DFT results

Task: estimate the r2SCAN meta-GGA result for Ni₂CoThY₃KC₉ (Pmn2₁).
Answer: computed electronic band gap 0.0 eV

Task: estimate the HSE06 hybrid DFT result for Ca(BF₄)₂ (calcium tetrafluoroborate) (P4/nnc).
Answer: computed electronic band gap 10.5 eV

Q: What does r2SCAN meta-GGA give for Zn₄Sb₂O₉ (P3̄c1)?
A: The computed electronic band gap is 1.9 eV.

Task: estimate the r2SCAN meta-GGA result for ordered CaGe₀.₇₅Si₀.₂₅ (Pmm2).
Answer: computed electronic band gap 0.0 eV

Q: What does r2SCAN meta-GGA give for Zr9O10 (Pnma)?
A: The computed electronic band gap is 0.0 eV.

Task: estimate the r2SCAN meta-GGA result for CsK2NaGe9 (I4mm).
Answer: computed electronic band gap 1.2 eV

Task: estimate the r2SCAN meta-GGA result for V2SiO4 (Fd-3m).
Answer: computed electronic band gap 1.5 eV

Q: What does r2SCAN meta-GGA give for MnZn₂O₃ (Cmc2₁)?
A: The computed electronic band gap is 0.6 eV.

Task: estimate the r²SCAN+rVV10 result for SnCd₇Te₈ (F4̄3m).
Answer: computed electronic band gap 0.0 eV

Task: estimate the r2SCAN meta-GGA result for Er2MgIr3 (P4/mmm) (remark: 4f levels left out).
Answer: computed electronic band gap 0.0 eV

Task: estimate the r2SCAN meta-GGA result for Al₃Zr₇HfY (Cmmm).
Answer: computed electronic band gap 0.0 eV

Q: What does HSE06 hybrid DFT give for ordered HgIn₀.₂₅Ga₁.₇₅O₄ (Pmc2₁)?
A: The computed electronic band gap is 2.8 eV.

Task: estimate the HSE06 hybrid DFT result for Ta₂Ga₂CuLa₂NaO₁₂ (P4₂/n).
Answer: computed electronic band gap 2.9 eV